Computed values

RPBE predicts that Cl on Si's site near Si on Zr's site in zirconium disilicide (ZrSi₂) [Cmcm, No. 63] (remark: not checked against measurements) has a formation energy relative to that of off-center Cl on Zr's site of -0.32 eV.